Relaxed structures from a DFT study of S on C's site next to S on C's site in C (Fd-3m)

They can include metastable forms, forms that only their symmetry keeps from distorting, and reference structures, such as a clean host or a free molecule. Many lattices were held, and may come from another functional. Learned potentials proposed many of the starting structures, and made any amorphous part.

A supercell with the defect (94 C and 2 S atoms), relaxed in r2SCAN:
96
Lattice="-7.1196 3.5598 3.5598 -7.1196 -5.3397 1.7799 0 1.7799 8.8994" pbc="T T T"
C -4.017 -2.217 1.33
C -2.233 -0.438 1.329
C -6.679 -4.894 2.225
C -4.913 -3.113 2.202
C -3.132 -1.325 2.212
C -1.347 0.441 2.226
C -4.916 0.498 2.176
C -5.938 -2.261 2.959
C -3.98 -0.316 2.99
C -7.577 -4.016 3.115
C -7.574 -0.425 3.122
C -2.215 1.342 3.119
C -5.797 1.366 3.106
C -10.235 -3.115 4.007
C -6.7 -3.112 3.989
C -8.458 -1.328 4.008
S -4.948 -1.32 3.999
C -6.737 0.52 4.004
C -3.122 0.461 3.999
C -8.477 2.25 4.007
C -4.9 2.234 4.003
C -11.12 -2.228 4.89
C -7.564 -2.213 4.889
C -9.346 -0.44 4.895
C -2.2 -0.448 4.91
C -5.936 -0.279 4.933
C -4.011 1.342 4.889
C -7.6 1.379 4.887
C -5.786 3.121 4.896
C -8.447 -3.113 5.782
C -10.235 -1.347 5.775
C -6.692 -1.318 5.782
C -8.455 0.454 5.777
C -4.912 0.471 5.784
C -1.322 0.457 5.784
C -6.686 2.237 5.787
C -3.114 2.219 5.783
C -7.552 -4.001 6.673
C -9.333 -2.237 6.672
C -5.767 -2.235 6.688
C -11.107 -0.471 6.675
C -7.564 -0.454 6.682
C -3.987 -0.447 6.697
C -9.327 1.318 6.677
C -5.784 1.347 6.684
C -2.221 1.335 6.674
C -7.572 3.113 6.677
C -10.083 0.28 7.526
C -6.666 -3.121 7.571
C -8.419 -1.379 7.572
C -12.008 -1.341 7.57
C -4.883 -1.343 7.569
C -6.673 0.44 7.564
C -3.12 0.458 7.576
C -8.455 2.213 7.57
C -4.899 2.228 7.569
C -6.684 3.998 7.56
C -5.781 -0.45 8.448
C -11.119 -2.234 8.456
C -7.542 -2.25 8.452
C -12.897 -0.461 8.46
C -9.282 -0.52 8.455
S -11.071 1.32 8.46
C -7.562 1.328 8.451
C -4.007 1.341 8.457
C -0.447 1.34 8.453
C -5.784 3.115 8.452
C -8.452 -3.12 9.346
C -6.673 -1.345 9.335
C -8.446 0.426 9.337
C -4.903 0.449 9.337
C -6.682 2.229 9.334
C -3.125 2.228 9.346
C -10.222 -1.366 9.353
C -12.039 0.317 9.469
C -10.081 2.261 9.5
C -9.341 -2.24 10.237
C -5.779 -2.237 10.223
C -7.587 -0.449 10.2
C -5.8 1.347 10.207
C -7.556 3.121 10.238
C -4.012 3.13 10.22
C -11.103 -0.498 10.283
C -9.279 1.327 10.298
C -12.007 -1.35 11.138
C -8.463 -1.341 11.121
C -6.74 0.454 11.06
C -6.678 4.02 11.121
C -10.219 0.434 11.151
C -8.432 2.229 11.158
C -12.894 -0.448 12.013
C -9.337 -0.449 12.025
C -11.116 1.331 12.021
C -9.346 3.125 12.023
C -12.012 0.439 12.902
C -10.238 2.23 12.91

A supercell with the defect (94 C and 2 S atoms), relaxed in HSE06:
96
Lattice="-7.1196 3.5598 3.5598 -7.1196 -5.3397 1.7799 0 1.7799 8.8994" pbc="T T T"
C -4.017 -2.217 1.331
C -2.234 -0.439 1.329
C -6.678 -4.894 2.225
C -4.912 -3.113 2.204
C -3.132 -1.326 2.213
C -1.347 0.441 2.226
C -4.917 0.499 2.176
C -5.938 -2.26 2.959
C -3.982 -0.316 2.99
C -7.577 -4.016 3.116
C -7.573 -0.425 3.122
C -2.216 1.341 3.119
C -5.798 1.366 3.106
C -10.235 -3.116 4.007
C -6.698 -3.111 3.989
C -8.457 -1.328 4.008
S -4.947 -1.321 4
C -6.738 0.521 4.002
C -3.122 0.46 3.999
C -4.9 2.234 4.003
C -8.477 2.25 4.007
C -11.12 -2.228 4.891
C -7.564 -2.213 4.889
C -9.346 -0.44 4.895
C -2.201 -0.448 4.91
C -5.937 -0.28 4.933
C -4.011 1.341 4.889
C -7.601 1.379 4.887
C -5.786 3.12 4.896
C -8.447 -3.113 5.782
C -10.234 -1.347 5.775
C -6.69 -1.318 5.782
C -8.454 0.453 5.777
C -4.911 0.47 5.784
C -1.323 0.456 5.783
C -6.686 2.237 5.786
C -3.114 2.219 5.783
C -7.552 -4.001 6.673
C -9.333 -2.237 6.673
C -5.768 -2.234 6.686
C -11.108 -0.469 6.675
C -7.565 -0.453 6.682
C -3.988 -0.447 6.695
C -9.329 1.318 6.677
C -5.785 1.347 6.684
C -2.221 1.335 6.674
C -7.572 3.113 6.677
C -10.082 0.28 7.526
C -6.666 -3.121 7.57
C -8.418 -1.379 7.572
C -12.008 -1.341 7.57
C -4.883 -1.342 7.569
C -6.673 0.441 7.564
C -3.12 0.457 7.575
C -8.455 2.213 7.57
C -4.899 2.228 7.569
C -6.684 3.999 7.56
C -5.781 -0.449 8.448
C -11.119 -2.234 8.456
C -7.542 -2.25 8.452
C -12.897 -0.46 8.46
C -9.281 -0.521 8.457
S -11.072 1.321 8.459
C -7.562 1.328 8.451
C -4.007 1.341 8.457
C -0.448 1.34 8.453
C -5.784 3.116 8.452
C -8.452 -3.12 9.346
C -6.672 -1.345 9.336
C -8.446 0.425 9.337
C -4.903 0.449 9.337
C -6.682 2.23 9.333
C -3.125 2.228 9.346
C -10.222 -1.366 9.354
C -12.037 0.317 9.469
C -10.081 2.26 9.5
C -9.341 -2.24 10.238
C -5.779 -2.237 10.224
C -7.587 -0.45 10.201
C -5.8 1.347 10.207
C -7.557 3.121 10.237
C -4.012 3.13 10.22
C -11.102 -0.499 10.283
C -9.278 1.324 10.299
C -12.007 -1.35 11.138
C -8.462 -1.341 11.121
C -6.741 0.456 11.06
C -6.678 4.02 11.121
C -10.219 0.433 11.151
C -8.432 2.23 11.158
C -12.894 -0.448 12.012
C -9.337 -0.45 12.026
C -11.116 1.331 12.021
C -9.347 3.125 12.023
C -12.012 0.439 12.902
C -10.238 2.23 12.91

A supercell with the defect (94 C and 2 S atoms), relaxed in PBEsol:
96
Lattice="-7.1196 3.5598 3.5598 -7.1196 -5.3397 1.7799 0 1.7799 8.8994" pbc="T T T"
C -4.018 -2.217 1.332
C -2.236 -0.438 1.331
C -6.679 -4.895 2.225
C -4.913 -3.113 2.203
C -3.134 -1.329 2.216
C -1.349 0.44 2.227
C -4.92 0.495 2.18
C -5.949 -2.269 2.95
C -3.978 -0.324 2.998
C -7.58 -4.018 3.115
C -7.574 -0.425 3.123
C -2.216 1.34 3.12
C -5.797 1.366 3.107
C -10.235 -3.117 4.008
C -6.702 -3.113 3.988
C -8.458 -1.328 4.008
S -4.972 -1.323 4.004
C -6.741 0.524 4.003
C -3.123 0.457 4.003
C -4.9 2.234 4.003
C -8.479 2.252 4.008
C -11.12 -2.229 4.89
C -7.565 -2.213 4.888
C -9.346 -0.44 4.895
C -2.197 -0.447 4.911
C -5.948 -0.27 4.942
C -4.012 1.34 4.89
C -7.603 1.382 4.888
C -5.786 3.121 4.896
C -8.447 -3.113 5.782
C -10.234 -1.348 5.774
C -6.693 -1.318 5.783
C -8.453 0.453 5.776
C -4.912 0.471 5.785
C -1.32 0.459 5.784
C -6.686 2.238 5.787
C -3.114 2.219 5.783
C -7.551 -4 6.672
C -9.333 -2.238 6.672
C -5.765 -2.23 6.683
C -11.107 -0.471 6.674
C -7.566 -0.453 6.683
C -3.986 -0.446 6.696
C -9.326 1.318 6.676
C -5.785 1.348 6.685
C -2.22 1.336 6.674
C -7.572 3.114 6.677
C -10.072 0.27 7.517
C -6.664 -3.121 7.568
C -8.417 -1.382 7.571
C -12.007 -1.34 7.569
C -4.881 -1.342 7.568
C -6.673 0.44 7.564
C -3.12 0.459 7.576
C -8.454 2.213 7.571
C -4.899 2.229 7.569
C -6.683 4 7.559
C -5.781 -0.45 8.448
C -7.54 -2.251 8.452
C -11.119 -2.234 8.456
C -12.896 -0.457 8.456
C -9.278 -0.524 8.456
S -11.047 1.323 8.455
C -7.561 1.328 8.451
C -4.007 1.342 8.457
C -0.448 1.34 8.453
C -5.784 3.117 8.452
C -8.452 -3.12 9.346
C -6.672 -1.346 9.335
C -8.445 0.425 9.336
C -4.904 0.449 9.338
C -6.682 2.231 9.334
C -3.126 2.228 9.347
C -10.222 -1.365 9.352
C -12.041 0.324 9.461
C -10.07 2.269 9.509
C -9.341 -2.24 10.238
C -5.78 -2.239 10.223
C -7.588 -0.451 10.199
C -5.801 1.346 10.208
C -7.555 3.122 10.238
C -4.011 3.129 10.222
C -11.1 -0.495 10.279
C -9.275 1.325 10.301
C -12.008 -1.349 11.137
C -8.464 -1.342 11.12
C -6.744 0.456 11.058
C -6.678 4.02 11.121
C -10.218 0.434 11.15
C -8.431 2.231 11.16
C -9.337 -0.45 12.025
C -12.893 -0.448 12.011
C -11.115 1.332 12.021
C -9.347 3.126 12.024
C -12.012 0.438 12.901
C -10.238 2.23 12.911

A supercell with the defect (94 C and 2 S atoms), relaxed in RPBE:
96
Lattice="-7.1196 3.5598 3.5598 -7.1196 -5.3397 1.7799 0 1.7799 8.8994" pbc="T T T"
C -4.018 -2.217 1.331
C -2.235 -0.439 1.331
C -6.679 -4.895 2.225
C -4.913 -3.114 2.203
C -3.133 -1.329 2.216
C -1.348 0.44 2.227
C -4.918 0.496 2.179
C -5.946 -2.268 2.952
C -3.978 -0.322 2.997
C -7.579 -4.018 3.115
C -7.573 -0.425 3.123
C -2.216 1.34 3.12
C -5.797 1.365 3.107
C -10.235 -3.116 4.007
C -6.701 -3.113 3.989
C -8.458 -1.328 4.008
S -4.968 -1.323 4.003
C -6.74 0.523 4.003
C -3.123 0.458 4.003
C -4.9 2.234 4.003
C -8.478 2.251 4.007
C -11.12 -2.229 4.89
C -7.564 -2.213 4.889
C -9.346 -0.44 4.895
C -2.198 -0.446 4.911
C -5.945 -0.272 4.941
C -4.012 1.341 4.89
C -7.602 1.382 4.888
C -5.786 3.121 4.896
C -8.447 -3.113 5.782
C -10.234 -1.348 5.774
C -6.693 -1.318 5.783
C -8.454 0.453 5.776
C -4.911 0.471 5.785
C -1.32 0.458 5.784
C -6.686 2.238 5.787
C -3.114 2.219 5.783
C -7.551 -4 6.672
C -9.333 -2.237 6.672
C -5.766 -2.231 6.684
C -11.108 -0.471 6.674
C -7.566 -0.453 6.683
C -3.987 -0.446 6.696
C -9.326 1.318 6.676
C -5.785 1.348 6.685
C -2.22 1.336 6.674
C -7.572 3.114 6.677
C -10.074 0.272 7.518
C -6.665 -3.121 7.569
C -8.417 -1.381 7.571
C -12.007 -1.34 7.569
C -4.882 -1.342 7.568
C -6.673 0.441 7.564
C -3.12 0.459 7.576
C -8.455 2.213 7.57
C -4.899 2.229 7.569
C -6.683 4 7.56
C -5.781 -0.45 8.448
C -7.541 -2.251 8.452
C -11.119 -2.234 8.456
C -12.897 -0.458 8.456
C -9.279 -0.523 8.456
S -11.051 1.323 8.456
C -7.561 1.328 8.451
C -4.007 1.342 8.457
C -0.448 1.34 8.453
C -5.784 3.117 8.452
C -8.452 -3.12 9.346
C -6.672 -1.346 9.335
C -8.446 0.426 9.336
C -4.904 0.448 9.338
C -6.682 2.23 9.334
C -3.125 2.228 9.347
C -10.222 -1.365 9.352
C -12.041 0.322 9.463
C -10.073 2.269 9.507
C -9.341 -2.24 10.238
C -5.78 -2.239 10.223
C -7.588 -0.451 10.199
C -5.8 1.346 10.208
C -7.555 3.122 10.238
C -4.011 3.129 10.221
C -11.101 -0.495 10.28
C -9.276 1.325 10.301
C -12.008 -1.349 11.137
C -8.464 -1.342 11.121
C -6.743 0.455 11.058
C -6.678 4.02 11.121
C -10.219 0.434 11.15
C -8.431 2.231 11.16
C -9.337 -0.45 12.025
C -12.894 -0.448 12.011
C -11.115 1.332 12.021
C -9.347 3.126 12.024
C -12.012 0.438 12.901
C -10.238 2.23 12.91
